Computed values

Task: estimate the DD-r²SCAN + one-dimensional multiphonon theory with HSE06 coupling result for As on Hf's site in monoclinic HfO2 [P21/c] (net spin 1 μB at charge 0 and 0 μB at charge -1) (remark: one charge is never the lowest (negative U); the host also self-traps holes; other routes probably dominate; near or past the s-wave limit, so it only shows fast capture; such values missed their lab check badly, and real capture can be far faster).
Answer: direct multiphonon hole capture cross-section at 300 K, charge state -1 2.5e-18 cm²